DFT results

ordered Sc$_{0.75}$In$_{0.25}$N (space group P2$_1$/m, #11), uniaxial [100] strain of -0.75%; SevenNet-l3i5+D3(BJ) (machine-learned potential); E(ε) − E(0): 0.599 meV/atom; tension-positive uniaxial stress: -2.215 GPa
NiFe$_5$ (space group C2/m, #12), +2.4% axial strain along [010] at fixed cross-section; GGA-PBEsol (remark: doubtful); E(ε) − E(0): 3.525 meV/atom
Li2NbBiO6 (space group R-3), -3% biaxial strain in the (11-20) plane; r2SCAN+rVV10; E(ε) − E(0): 18.78 meV/atom; mean biaxial stress (tension positive): -9.375 GPa
Pt$_3$Ru$_3$La$_2$B$_4$ (space group P6/mmm, #191), -3% equibiaxial strain in (10-10); PET-OMat-S (machine-learned potential); E(ε) − E(0): 27.71 meV/atom; mean biaxial stress (tension positive): -11.06 GPa
Co$_7$Zr$_4$Ge$_6$ (space group Im-3m, #229), (001) plane strained biaxially by +1.6%, remaining dimensions unchanged; PET-OMat-S (machine-learned potential); E(ε) − E(0): 8.551 meV/atom; mean biaxial stress (tension positive): 5.713 GPa
TiSiC$_2$ (space group P3m1, #156), uniaxial [1-100] strain of +3%; r²SCAN; E(ε) − E(0): 9.743 meV/atom; tension-positive uniaxial stress: 8.925 GPa
SnHfCs$_4$Cl$_{12}$ (space group R-3m, #166), (10-10) plane strained biaxially by +3%, remaining dimensions unchanged; LDA; E(ε) − E(0): 6.902 meV/atom; mean biaxial stress (tension positive): 1.203 GPa
NbTi$_4$N$_5$ (space group R-3m, #166), uniaxial [0001] strain of +0.8%; PET-OMat-S (machine-learned potential); E(ε) − E(0): 0.624 meV/atom; tension-positive uniaxial stress: 2.460 GPa
hexagonal AlYO$_3$ (space group P6$_3$/mmc, #194), -2.4% axial strain along [1-100] at fixed cross-section; MACE-MPA-0+D3(BJ) (machine-learned potential); E(ε) − E(0): 5.266 meV/atom; tension-positive uniaxial stress: -6.024 GPa
SnSi3O8 (space group Immm), +1.5% biaxial strain in the (010) plane; r2SCAN+D3(BJ)-ATM; E(ε) − E(0): 8.266 meV/atom; mean biaxial stress (tension positive): 9.703 GPa
SiO$_2$ (space group Fddd, #70), +3.6% axial strain along [001] at fixed cross-section; non-SCC DFTB (tight binding); E(ε) − E(0): 10.29 meV/atom; tension-positive uniaxial stress: 6.947 GPa
Li$_2$KBN$_2$ (space group I4/mmm, #139), +1.5% equibiaxial strain in (110); PET-MAD-S 1.6 (machine-learned potential); E(ε) − E(0): 2.356 meV/atom; mean biaxial stress (tension positive): 2.142 GPa
hcp Hf, -1.5% equibiaxial strain in (10-10); PET-OMAD-S (machine-learned potential); E(ε) − E(0): 5.625 meV/atom; mean biaxial stress (tension positive): -2.763 GPa
ordered WS$_{1.25}$Se$_{0.75}$ (space group Pm, #6), -0.5% equibiaxial strain in (001); PET-OMAD-S+D3(BJ) (machine-learned potential); E(ε) − E(0): 0.823 meV/atom; mean biaxial stress (tension positive): -1.518 GPa
Ru$_3$Mo (space group P-6m2, #187), uniaxial [11-20] strain of -1.5%; PET-OMat-S (machine-learned potential); E(ε) − E(0): 3.242 meV/atom; tension-positive uniaxial stress: -5.185 GPa
V$_2$ZnO$_6$ (space group C2, #5), +2.25% equibiaxial strain in (001); r²SCAN (remark: doubtful: it includes the strain energy of another functional's geometry); E(ε) − E(0): 4.357 meV/atom
ordered Sc$_{0.6}$In$_{0.4}$N (space group R-3m, #166), (0001) plane strained biaxially by +2.4%, remaining dimensions unchanged; PET-OMAD-S (machine-learned potential); E(ε) − E(0): 18.87 meV/atom; mean biaxial stress (tension positive): 10.26 GPa
Sn$_2$NiCu$_2$Ag$_3$ (space group Pm, #6), +1.5% equibiaxial strain in (001); PET-OMat-S (machine-learned potential); E(ε) − E(0): 2.196 meV/atom; mean biaxial stress (tension positive): 1.430 GPa
GeSi$_2$O$_6$ (space group C222, #21), +1% equibiaxial strain in (100); GGA-PBEsol; E(ε) − E(0): 1.337 meV/atom; mean biaxial stress (tension positive): 1.663 GPa
NbTiSi$_4$ (space group Pmma, #51), (001) plane strained biaxially by -4.5%, remaining dimensions unchanged; PET-OMat-S (machine-learned potential); E(ε) − E(0): 82.97 meV/atom; mean biaxial stress (tension positive): -22.46 GPa
W$_4$VN$_5$ (space group P-6m2, #187), (0001) plane strained biaxially by -2.25%, remaining dimensions unchanged; PET-OMAD-S (machine-learned potential); E(ε) − E(0): 25.43 meV/atom; mean biaxial stress (tension positive): -19.63 GPa
ordered Ga$_{0.5}$In$_{1.5}$O$_3$ (space group Cm, #8), +1.6% equibiaxial strain in (001); PET-OMAD-S (machine-learned potential); E(ε) − E(0): 2.682 meV/atom; mean biaxial stress (tension positive): 1.950 GPa
AlRuNb$_4$C$_2$ (space group P-3m1, #164), shear strain of +6.75% between the [0001] and [11-20] directions; PET-OMAD-S (machine-learned potential); E(ε) − E(0): 13.67 meV/atom; shear stress τ: 4.476 GPa
rock-salt SnSe (space group Fm-3m, #225), -1.2% equibiaxial strain in (110); rSCAN; E(ε) − E(0): 2.675 meV/atom; mean biaxial stress (tension positive): -1.308 GPa
Pb$_2$SiSe$_4$ (space group P2$_1$/c, #14), uniaxial [001] strain of +3%; MACE-MPA-0 (machine-learned potential); E(ε) − E(0): 1.288 meV/atom; tension-positive uniaxial stress: 0.440 GPa
BN (space group F-43m, #216), uniaxial [111] strain of -3%; r²SCAN; E(ε) − E(0): 18.00 meV/atom; tension-positive uniaxial stress: -32.77 GPa
AgPt (space group P-6m2, #187), +2.25% axial strain along [0001] at fixed cross-section; PET-OMat-S (machine-learned potential); E(ε) − E(0): 5.929 meV/atom; tension-positive uniaxial stress: 4.971 GPa
GeSb$_2$SeTe$_3$, isolated sheet, uniaxially strained by +0.5% along a shortest lattice vector; CHGNet 0.3.0 (machine-learned potential); E(ε) − E(0): 0.015 meV/atom; uniaxial stress (tension positive): 0.067 N/m
HfSeS (space group P-3m1, #164), -4.5% equibiaxial strain in (0001); PET-OMat-S+D3(BJ) (machine-learned potential); E(ε) − E(0): 45.41 meV/atom; mean biaxial stress (tension positive): -7.533 GPa
RuFe3Si4 (space group R3), +1% biaxial strain in the (0001) plane, other dimensions held; GGA-PBEsol; E(ε) − E(0): 3.709 meV/atom; mean biaxial stress (tension positive): 5.279 GPa
wurtzite Si$_{0.5}$Ge$_{0.5}$, uniaxial [11-20] strain of -1.5%; GGA-PBE; E(ε) − E(0): 2.377 meV/atom; tension-positive uniaxial stress: -2.276 GPa
InSc$_2$YN$_4$ (space group Pmm2, #25), +1.6% equibiaxial strain in (001); GGA-PBEsol; E(ε) − E(0): 7.791 meV/atom; mean biaxial stress (tension positive): 6.159 GPa